First-principles data

Formula, Symmetry, Case, Theory, Remark, Result
Ni4SiGe3, Pm, -2.4% biaxial strain in the (100) plane, DFT-LDA, -, density of states within about 0.2 eV of the Fermi energy 0.279 states/eV per atom; strain energy 8.393 meV per atom; mean biaxial stress (tension positive) -4.914 GPa
WGeSi, I4mm, "-3% (001) biaxial strain, out-of-plane dimension fixed", DFT (PBEsol), -, density of states within about 0.2 eV of the Fermi energy 0.168 states/eV per atom; average band velocity magnitude at EF 5.355 10⁵ m/s; strain energy 46.93 meV per atom; mean biaxial stress (tension positive) -18.41 GPa
Ca2TiReO6, Fm-3m, -, r2SCAN meta-GGA, -, density of states within about 0.2 eV of the Fermi energy 0.405 states/eV per atom
intermetallic Fe2Co3Pd3, Fmmm, -, DFT (PBE), -, density of states within about 0.2 eV of the Fermi energy 0.821 states/eV per atom; spin polarisation in the vicinity of the Fermi level -68.90 %; maximum spin magnetic moment on a single atom 2.962 μ_B
titanium iridium palladium silicide (Ti2IrPdSi4), Pm, "(001) biaxial strain, ε = +3%", DFT (PBE), -, density of states within about 0.2 eV of the Fermi energy 0.582 states/eV per atom; strain energy 9.170 meV per atom; mean biaxial stress (tension positive) 2.898 GPa
ordered Hf0.6Zr0.4N, R-3m, "uniaxial [010] strain of +3%, laterally clamped", DFT (PBE), -, density of states within about 0.2 eV of the Fermi energy 0.326 states/eV per atom; strain energy 14.32 meV per atom; σ_uniaxial (tensile > 0) 12.76 GPa
Ge2SiC, P-6m2, -, DFT-LDA, doubtful, density of states within about 0.2 eV of the Fermi energy 0.184 states/eV per atom
hafnium cobalt carbide (HfCo3C2), P6/mmm, -, revPBE, -, density of states within about 0.2 eV of the Fermi energy 0.687 states/eV per atom
titanium palladium nickel silicide (Ti2PdNiSi4), Pm, P = 3 GPa, DFT (PBE), -, density of states within about 0.2 eV of the Fermi energy 0.437 states/eV per atom
zirconium niobium tantalum silicide (ZrNbTa2Si4), Pmmm, -, DFT-LDA, -, density of states within about 0.2 eV of the Fermi energy 0.442 states/eV per atom
zinc carbide (Zn2C), Pnnm, -, AM05, -, density of states within about 0.2 eV of the Fermi energy 0.099 states/eV per atom
Ge3C, P-4m2, +2% uniaxial strain along [100], DFT (PBE), -, density of states within about 0.2 eV of the Fermi energy 0.127 states/eV per atom; strain energy 2.461 meV per atom; σ_uniaxial (tensile > 0) 2.500 GPa
ordered TiTa0.5Nb0.5Ru2, P4/mmm, uniaxially strained by -1% along [110], DFT (PBE), doubtful, density of states within about 0.2 eV of the Fermi energy 0.876 states/eV per atom
intermetallic Sc4IrCuZn2, R-3m, at the lattice parameters of Lu4IrCuZn2, r2SCAN+SOC, -, density of states within about 0.2 eV of the Fermi energy 0.532 states/eV per atom
VMoN2, P63/mmc, +0.8% biaxial strain in the (0001) plane, DFT (PBE), -, density of states within about 0.2 eV of the Fermi energy 0.322 states/eV per atom; strain energy 2.541 meV per atom; mean biaxial stress (tension positive) 5.475 GPa
Au5Sn, R32, -, PW91, -, density of states within about 0.2 eV of the Fermi energy 0.282 states/eV per atom
η2-AlCu, -, "(001) biaxial strain, ε = -1.2%", PW91, -, density of states within about 0.2 eV of the Fermi energy 0.196 states/eV per atom
WAsBr, P-6m2, P = 3 GPa, PBE+D3(BJ), -, density of states within about 0.2 eV of the Fermi energy 0.723 states/eV per atom
intermetallic Mg2PtAg, P4/mmm, shear strain of +5.4% between the [100] and [001] directions, TPSS, -, density of states within about 0.2 eV of the Fermi energy 0.330 states/eV per atom; average band velocity magnitude at EF 7.933 10⁵ m/s
hafnium molybdenum sulfide (HfMoS4), P-6m2, -, PBE+D3(BJ), doubtful, density of states within about 0.2 eV of the Fermi energy 0.140 states/eV per atom
zirconium chromium nitride (ZrCrN2), P-3m1, at the lattice parameters of ZrMoN2, WC, -, density of states within about 0.2 eV of the Fermi energy 0.474 states/eV per atom; average band velocity magnitude at EF 2.454 10⁵ m/s; spin polarisation in the vicinity of the Fermi level 44.45 %; maximum spin magnetic moment on a single atom 2.250 μ_B
lead phosphide (PbP), P4/mmm, -, DFT (PBEsol), -, density of states within about 0.2 eV of the Fermi energy 0.537 states/eV per atom
ordered HfS0.25Se0.25Te1.5, -, freestanding sheet, DFT-LDA, -, density of states within about 0.2 eV of the Fermi energy 0.216 states/eV per atom
GeSi3C3Sn, P3m1, P = 1.5 GPa, rev-vdW-DF2, -, density of states within about 0.2 eV of the Fermi energy 0.223 states/eV per atom
intermetallic Co3Au3Sn2, R-3m, at the lattice parameters of Co3Cu3Sn2, DFT-LDA, -, density of states within about 0.2 eV of the Fermi energy 0.850 states/eV per atom; maximum spin magnetic moment on a single atom 0.000 μ_B
TiNiSi2, Pmn21, +0.8% biaxial strain in the (001) plane, DFT (PBEsol), -, density of states within about 0.2 eV of the Fermi energy 0.375 states/eV per atom; strain energy 1.541 meV per atom; mean biaxial stress (tension positive) 2.583 GPa
intermetallic TiMoIr3Co3, P-4m2, "(001) biaxial strain, ε = -1%", DFT (PBE), -, density of states within about 0.2 eV of the Fermi energy 0.688 states/eV per atom; strain energy 4.031 meV per atom; mean biaxial stress (tension positive) -4.811 GPa
L11 PtCu, R-3m, uniaxially strained by +1% along [0001], DFT-LDA, -, density of states within about 0.2 eV of the Fermi energy 0.391 states/eV per atom; average band velocity magnitude at EF 7.990 10⁵ m/s; strain energy 1.337 meV per atom; σ_uniaxial (tensile > 0) 3.192 GPa
hafnium zirconium chromium nitride (HfZrCrN3), Imm2, P = 2 GPa, PBE+rVV10L, doubtful, density of states within about 0.2 eV of the Fermi energy 0.424 states/eV per atom
Pb2Si2CGe3, Pm, -, DFT (PBE), -, density of states within about 0.2 eV of the Fermi energy 0.132 states/eV per atom
Na2PtZn, P4/mmm, -, DFT (PBEsol), -, density of states within about 0.2 eV of the Fermi energy 0.265 states/eV per atom
intermetallic Co4AgCu3, I4/mmm, -, r2SCAN+rVV10, -, density of states within about 0.2 eV of the Fermi energy 0.472 states/eV per atom; spin polarisation in the vicinity of the Fermi level -45.07 %; maximum spin magnetic moment on a single atom 1.966 μ_B